| Crystal | Space group | Case | Functional | Remark | ΔH relative to C2/m [meV/atom] |
|---|---|---|---|---|---|
| simple cubic Se | Pm3̄m | at 4.5 GPa | PBE+D3(BJ) | doubtful | 1.29 |